Calculated properties

crystal; space group; case; method; remark; energy difference ΔE with respect to the wurtzite phase [meV per atom]
hexagonal aluminum nitride; P-6m2, #187; -; r²SCAN; doubtful: it includes the strain energy of another functional's geometry; 862.8
GaN; P63/mmc; -; DFT-LDA; -; 582.1
MgTe; P6422; -; PET-OMat-S+D3(BJ) (machine-learned potential); -; 40.98
anti-NiAs-type niobium nitride; -; -; GGA-PBE; doubtful: it includes the strain energy of another functional's geometry; -359.5
hexagonal boron phosphide; P-6m2, #187; WC-type input structure; MACE-MPA-0 (machine-learned potential); doubtful: it includes the strain energy of another functional's geometry; 1437
rhombohedral gallium phosphide; R-3m, #166; -; r²SCAN; -; 139.7
rock-salt cadmium sulfide; -; -; PBE+D3; -; 88.55